| crystal | space group | case | theory | remark | result |
|---|---|---|---|---|---|
| α-cristobalite SiO2 cut along the (101) plane and hydroxylated to 4.9 Q³ Si–OH groups per nm² | - | etch step (*O)SnF3 + HCl(g) → *OH + SnClF3(g) (HCl breaking the last Sn-O back bond; once the site has reacted with 2 HF; Sn in place of the reacting Si atom; the site also has a dative bond to *OH), cell area 1.63 nm² | r2SCAN+rVV10 | the saddle covers only part of the step | Sn-Cl distance at the transition state (a bond that the reaction forms) 3.02 Å; O-H distance at the transition state (a bond that the reaction forms) 1.29 Å; scissile Cl–H bond length in the transition structure 1.51 angstrom; Sn-O distance at the transition state (a bond that the reaction breaks, shortest of 3) 2.05 Å; Sn-O distance at the transition state (a bond that the reaction breaks, longest of 3) 2.30 Å; lower-bound value of the transition structure's imaginary frequency 578 1/cm |
| monoclinic P21/c ZrO2 with 12.5% of the cation sites substituted by Ta and 3.12% left vacant for charge compensation | - | no applied stress, one SQS realization with cell contents Zr27Ta4O64 | DFT-LDA | not checked against measurements | theoretical Eg (counting any defect levels) 3.41 eV |
| zincblende GeSi | - | Ge-site Nb, chemically ordered cell, net defect charge +1, Nb relaxes away from the substitutional site | HSE | from a small supercell, whose images affect the defect strongly | Nb self-force constant along the softest principal axis 7.1 eV/Å²; intermediate principal value of the onsite force-constant tensor Φii of the niobium atom 17.6 eV/Å²; maximum principal value of the onsite force-constant tensor Φii of the niobium atom 17.6 eV/Å² |
| Nb(110) with subsurface interstitial O | - | 1.6 × 10¹⁴ O atoms/cm², most stable position in the 2.15–4.3 Å depth range | r2SCAN+rVV10 on rescaled rev-vdW-DF2 geometries | the same calculation in rev-vdW-DF2 missed its lab check on pure metals | energy change on absorbing O from H2O(g) and releasing H2(g) (negative if energetically favourable) -2.00 eV; energy referenced to oxygen adsorbed on the surface 0.70 eV |
| Si | - | Al-N pair (Al_Si–N_Si), charge -1, spin 1/2, about Cs symmetry, nucleus: Si with 4 Si at 2.35 to 2.36 Å, 5.84 Å from the atom with the most spin, mean of 2 alike | PBEsol on HSE06 geometries | - | Voronoi spin population of the atom 0.018 electrons |
| polar orthorhombic (Pca21) ZrO2 with Ce on 6.25% of the cation sites, with the dopants filling adjacent cation planes in turn, normal to the polar phase's b axis | - | stress-free, Zr30Ce2O64 cell, single domain, axis 1 the long one and 3 along the polarization as counted from fluorite | GGA-PBEsol | not checked against measurements | second-order elastic constant C11 354 GPa; second-order elastic constant C22 369 GPa; second-order elastic constant C33 355 GPa; second-order elastic constant C23 126 GPa; second-order elastic constant C13 113 GPa; second-order elastic constant C12 145 GPa |
| low-density amorphous structure of InGaZnO4 at 4.75 grams per cubic centimetre | - | O atom (neighbours Zn at 1.90 Å (which has 4 O), In at 2.07 Å (4 O), In at 2.15 Å (5 O); 2.91 Å from the defect) at an O vacancy holding two H (charge 0; as two H on metals; the missing O was bonded to 2 In and 1 Ga; nearest metals Ga at 1.9 Å, In at 2.3 Å, In at 2.3 Å, In at 3.5 Å and Zn at 4.0 Å) | HSE06 on r2SCAN geometries | such values missed their lab check; a learned potential made the glass | C_Q(¹⁷O) 5.12 MHz; ηQ 0.76 |
| Mo | - | substitutional Ag impurity | GGA-PBEsol | this method missed its lab check | formation energy relative to the unstrained crystal at -1.5% hydrostatic volume strain 27 meV; formation energy relative to the unstrained crystal at +1.5% hydrostatic volume strain -31 meV; change in defect formation energy at -2% biaxial strain in the (110) plane 36 meV; change in defect formation energy at +2% biaxial strain in the (110) plane -52 meV; strain-induced shift in formation energy, uniaxial stress along [100], ε = -1% 2 meV; strain-induced shift in formation energy, uniaxial stress along [100], ε = +1% -17 meV |
| 4H-SiC | P6_3mc | P-vacancy pair (P_C–V_C), most favourable atomic arrangement for each defect charge | DD-r2SCAN | not checked against measurements | trace of the relaxation volume tensor for q = -1, EF at the VBM 10.8 Å^3; V_rel (q = -1, EF = CBM) 10.3 Å^3; linear strain dependence of the formation energy under in-plane biaxial tension on (001), defect charge -1, Fermi level pinned at the valence band edge -145 meV/%; strain derivative of the defect formation energy for uniaxial stress along [100] (tensile strain positive), charge state -1, EF at the VBM, minimum over defect orientations -188 meV/%; formation energy change per unit tensile strain under [100] uniaxial stress, highest value over orientations, q = -1, EF at the valence band maximum 8 meV/% |
| Ti-O bond breaking by H2O in the water-solvated TiF3-OTi(OH)3 cluster model of TiO2 | - | hydrolysis pathway, in pure water, 3 extra water molecules treated explicitly | ωB97M-V/SMD//B3LYP-D4 | this method missed its lab check; the metal has fewer neighbors than in many solids, so may react far more easily than its film; the metal may hold too few waters; ωB97M-V's barriers on metals are below measured ones; forms with a further bridge, which can be much lower, were left out | overall free-energy barrier ΔG‡ (25 °C, largest climb from the reactants or any earlier minimum) 58.0 kJ mol⁻¹; common logarithm of the transition-state theory (TST) rate per bond per second in pure water at 25 °C 2.6 |
| perovskite SrTiO3 | - | (111) film at -0.5% biaxial strain, space group P1, pseudocubic axes a ≤ b ≤ c | GGA-PBEsol | not checked against measurements; functionals disagree on whether it's polar; its symmetry isn't settled; omits the quantum motion that keeps real SrTiO3 non-polar | average polar shift of Ti in the a direction 0.039 angstrom; average polar displacement of Ti along b 0.042 angstrom; mean polar displacement Δ_Ti along c 0.020 angstrom |
| a-In-Ga-O (cation ratio In:Ga = 3:1) | - | In atom (bonded to 5 O at 2.05 to 2.23 Å), pristine, quenched model 3 | LAK on r2SCAN geometries | such values missed their lab check, which had only other elements; a learned potential made the glass | ¹¹⁵In nuclear quadrupole coupling constant (C_Q) 171 MHz |
| BSG oxide with a 4:15 B-to-Si atomic ratio (simulation cell Si30B8O72) | - | reaction Si-O + HF → Si-F + H-O of one molecule with one Si-O bond, attack at Si 4-fold coordinated by O, leaving O linked to 1 B and 1 Si with a 137° bond angle, one 1.63 Å bond chosen for low product energy | r2SCAN on r2SCAN+rVV10 geometries | barely checked against measurements; the glass is a bond-switching model; probably about 0.2 eV too low, to judge by coupled cluster on molecules | transition-state energy relative to the gas-phase molecule and pristine glass 0.71 eV; activation barrier ΔE‡ referenced to the molecule's most stable precursor state at the bond 0.85 eV |
| amorphous hydrogenated silicon-rich nitride (SiN:H) with 13 atomic percent hydrogen (simulation cell Si52N56H16) | - | reaction Si-N + H2 → Si-H + H-N of one molecule with one Si-N bond, one scissile bond of 1.85 Å selected for a low-lying transition state, with 4 N around the target Si and 3 Si around the leaving N, whose other bonds are at 110° and 131° to it | r2SCAN+rVV10 | this method missed its lab check on reaction energies; the glass is a bond-switching model | free energy change of the reaction at 25 °C with every gaseous species at 1 bar 0.16 eV; free energy change of the reaction at 400 °C with every gaseous species at 1 bar 0.66 eV; free energy change of the reaction at 900 °C with every gaseous species at 1 bar 1.33 eV |
| KAu4In6 | P-6m2 | r2SCAN structure | r2SCAN + Boltzmann transport with a constant mean free path | this method missed its lab check | normal Hall coefficient at 295 K (low field along a, negative for n-type conduction) 1.70 ×10⁻¹⁰ m³/C; ordinary Hall resistivity per unit field ρH/B at 295 K for weak B along c (negative for electron-like conduction) 8.20 ×10⁻¹⁰ m³/C; directional mean of the ordinary Hall coefficient for ωcτ ≪ 1 at 295 K (RH < 0 for electrons) 3.86 ×10⁻¹⁰ m³/C |
| P21/c monoclinic phase of ZrO2 with Mg dopants at 6.25% of cation sites and charge-neutralizing O vacancies at 3.12% of sites | - | epitaxially strained to the (001) plane of the polar phase at -2% biaxial strain, in its own lowest-energy orientation, single Zr30Mg2O62 SQS | r²SCAN | not checked against measurements | pseudocubic lattice parameter, shortest axis 4.976 angstrom; intermediate pseudocubic lattice parameter 5.152 angstrom; length of the longest pseudocubic cell edge 5.399 angstrom |
| one Cr atom on free-standing pristine monolayer 1T-SnS2 | - | - | HSE06+rVV10 on r2SCAN+rVV10 geometries | the same calculation in r2SCAN+rVV10 missed its lab check | binding strength at the deepest site, measured from the isolated atom (positive if bound) 2.80 eV; relative energy of the permeation transition state (reference: isolated atom) 0.02 eV |
| amorphous solid Ir65Si35 | - | melt-and-quench method | r2SCAN on PBEsol geometries | not fully relaxed; a learned potential made the glass | approximate fractional Ir character of the projected DOS at εF 97 %; approximate fractional Si character of the projected DOS at εF 3 % |
| a-Ga-Zn-O (cation ratio Ga:Zn = 5:1) | - | O atom (bonded to 1 Ga and 2 Zn; 2.85 Å from the defect) at an O vacancy holding one H (charge +1; as H on metal; the missing O was bonded to 3 Ga; nearest metals Ga at 1.8 Å, Ga at 2.0 Å, Ga at 2.0 Å, Zn at 3.2 Å and Ga at 3.4 Å) | r²SCAN | not checked against measurements; a learned potential made the glass; includes a lasting rearrangement of the glass; without the cell's charged background, about 0.2 eV higher per unit of positive charge; with the core hole its sign may differ | O 1s XPS binding energy shift (initial-state approximation) referenced to the mean of all O sites in the defect-free film -0.62 eV; O 1s binding energy shift in the initial-state approximation, relative to the same atom without the defect 0.17 eV |
| Mg-Mo co-doped wurtzite GaN with 6.25% Mg and 2.08% Mo on the cation sites | - | zero stress, one Ga44Mg3MoN48 special quasirandom structure (SQS), single-domain | r2SCAN+rVV10 | not checked against measurements | piezoelectric stress constant e33 0.86 C/m²; piezoelectric stress constant e31 -0.45 C/m²; piezoelectric stress constant e15 -0.29 C/m²; thin-film piezoelectric stress constant e31,f (clamped) -0.68 C/m² |
| PH3/Rh(111), clean surface | - | coverage 1.01 per nm², reacted: split into PH (on Rh) and 2 × H (on Rh), 2 P-H bonds opened | vdW-DF2 | the same calculation in r2SCAN+rVV10 missed its lab check; other products may be lower | reactive adsorption energy from the gas (negative if exothermic) -1.92 eV |
| CH3CCH adspecies on the Al termination of RuAl(100) | - | - | RPBE//rev-vdW-DF2 | the same calculation in rev-vdW-DF2 missed its lab check on binding energies; the program warned about an electronic state | harmonic Gibbs free energy of adsorption at 10 Pa and 200 °C 0.09 eV; harmonic Gibbs free energy of adsorption at 10 Pa and 300 °C 0.35 eV; harmonic Gibbs free energy of adsorption at 10 Pa and 400 °C 0.60 eV |
| SiO2/Si0.5Ge0.5(001) stack (unstrained substrate) | - | O atom (bonded to 2 Si at 1.59 to 1.66 Å with an angle of 134°; 3.4 Å from the defect's centre; 1.5 Å into the amorphous SiO2 from the interface) at a Ge dangling bond (backed by two Si and one Ge) (charge -1; 0.3 Å into the Si0.5Ge0.5 from the interface) in a stack | PBEsol ΔSCF on HSE06 geometries | atoms' shifts narrowly missed their lab check; one small model of the interface; the alloy is an ordered stand-in | O 1s BE shift vs. the same atom without the defect -0.69 eV; O 1s chemical shift due to initial-state effects, relative to the same atom in the defect-free system -0.61 eV; ΔEB^final(O 1s), screening term only, vs. the same atom without the defect -0.08 eV |
| Y-doped wurtzite GaN with Y on 8.33% of cation sites | - | (0001) epitaxial film, biaxial strain of -2%, alloy modelled by one Ga44Y4N48 SQS, spatially uniform P reversal passing through hexagonal BN-like layers | r2SCAN+rVV10 | - | spontaneous polarisation along c, taken as half the switched charge 136.2 μC cm⁻²; mean distance moved by the anions relative to the cations 1.340 angstrom; average dynamical charge per anion along the switching path -2.91 e |
| amorphous oxide with a metal composition of In:Ga:Zn = 2:3:1 | - | O vacancy (charge +1; the missing O was bonded to 2 In and 1 Ga; nearest metals In at 1.7 Å, Ga at 1.8 Å, In at 2.5 Å, Ga at 2.9 Å and Zn at 3.0 Å) | r²SCAN | not checked against measurements; a learned potential made the glass; this form is never the stable one in HSE06 | overall ESR hyperfine broadening from In, Ga and H nuclei (standard deviation σ) 220.6 mT; residual In, Ga and H hyperfine-induced ESR width without the dominant nucleus (SD of the full spectrum about its centre) 29.3 mT; participation ratio (PR) of the spin density as a fraction of a roughly 170-atom cell 0.053 |
| Nb3B3C | Cmcm | r2SCAN-relaxed structure, c < a < b | LAK + Boltzmann transport with a constant mean free path | the same calculation in r2SCAN missed its lab check; so anisotropic that a polycrystal's value can lie far from the mean | nH(295 K) from the magnitude of the mean Hall coefficient 1.35 ×10²² cm⁻³; carrier Hall mobility normalised to a mean free path of 1 nm at 295 K 2.75 cm2/V·s |
| single Ru adatom on a pseudomorphic Mo monolayer on Ru(0001) | - | - | transition-state theory on PBEsol with r2SCAN+rVV10's prefactor | not checked against measurements; the added element's arrangement is assumed | hop frequency per pathway in the easiest direction at 25 °C 51000 s⁻¹; hop frequency per pathway in the easiest direction at 100 °C 1.8e+06 s⁻¹; hop frequency per pathway in the easiest direction at 250 °C 1.1e+08 s⁻¹; hop frequency per pathway in the easiest direction at 400 °C 1e+09 s⁻¹ |
| Ti(cyclo[CCHCHCHCHCH]) adsorbed on Si-terminated C49-TiSi2(021) (axes a < c < b) | - | - | rev-vdW-DF2 | - | shortest Ti–Si bond length between adsorbate and surface 2.50 angstrom; shortest adsorbate-surface Ti-Ti bond length 2.88 angstrom; shortest C–Si bond length between adsorbate and surface 1.93 angstrom; r_max(Ti–C), adsorbate-internal bonds 2.43 angstrom; longest C-C bond length in the adsorbate 1.42 angstrom |
| third intermediate in the aqueous cleavage of the Si-O bond of SiF3-OSi(NH2)3 (a cluster model of silicon oxynitride) by F⁻ | - | 3 further explicit waters, etchant at 1 mol/L, associative path; at this point: adduct | ωB97M-V/SMD//B3LYP-D4 | - | Wiberg bond index of the Si–O bond to the leaving group 0.50; IAO partial charge of the central Si 1.95 e; leaving O atom charge (IAO) -1.01 e |
| rearranged form of fluorinated β-Ga2O3(010), with terminal F and bridging F, after replacing 0.7 O per nm² by 2 F each | - | reaction O(surface) + 2 HF(g) → 2 F(surface) + H2O(g), 1.37 nm² supercell | r2SCAN+rVV10 | not checked against measurements | coverage-averaged reaction energy, 0 → this coverage -0.86 eV |
| amorphous SiO2 with one OH group to six Si (modelled as Si36O75H6) | - | one CH4 molecule, at one cell's bottleneck, in a ring of 10 Si and 10 O atoms, centred 2.37 Å from the nearest atom of the undisturbed glass, closest contact H to O 2.02 Å | rev-vdW-DF2 on r2SCAN+rVV10 geometries | not checked against measurements; the glass is a bond-switching model | bottleneck energy of the easiest permeation path through the glass, relative to the permeant in vacuum 0.90 eV; energy barrier for diffusion along the easiest path through the glass (highest point minus lowest-energy site) 1.24 eV |
| *SiH3F → *SiH2F + *H on CoSi2(111) (Si-terminated) | - | - | optB88-vdW//rev-vdW-DF2 | the same calculation in rev-vdW-DF2 missed its lab check | forward activation barrier from the adsorbed reactant 0.55 eV; transition-state energy relative to the gas-phase reactant 0.25 eV |